Computed values

Calculations on MgS2O7 (space group P-1) with r²SCAN yield a S 3p PDOS per atom integrated over occupied states of 1.3, an occupied S 3p band centre relative to the VBM of -6.34 eV, an O 2p PDOS per atom integrated over occupied states of 4.9 and an occupied O 2p band centre relative to the VBM of -2.93 eV.
With r²SCAN, we obtain for Zr$_3$RhPd$_2$Al$_3$ (space group P$\bar{6}$2m) an Al 3p PDOS per atom integrated over occupied states of 2.3 and a normalized first moment of the occupied Al 3p projected density of states about E$_F$ of -2.81 eV.
With r²SCAN+rVV10, we obtain for Ag2HgGeSe3S (space group Cm) an Ag 4d PDOS per atom integrated over occupied states of 9.8, an occupied Ag 4d band centre relative to the VBM of -3.44 eV, a Hg 5d PDOS per atom integrated over occupied states of 10, an occupied Hg 5d band centre relative to the VBM of -6.92 eV, a Ge 4s PDOS per atom integrated over occupied states of 1.3 and an occupied Ge 4s band centre relative to the VBM of -10.19 eV.
Calculations on K$_2$TcCl$_6$ (space group Fm$\bar{3}$m) with r²SCAN+rVV10 yield a K 3p PDOS per atom integrated over occupied states of 6.0, an occupied K 3p band centre relative to the VBM of -12.11 eV, a Tc 4d PDOS per atom integrated over occupied states of 5.1, an occupied Tc 4d band centre relative to the VBM of -2.90 eV, a Cl 3p PDOS per atom integrated over occupied states of 5.5 and an occupied Cl 3p band centre relative to the VBM of -2.19 eV.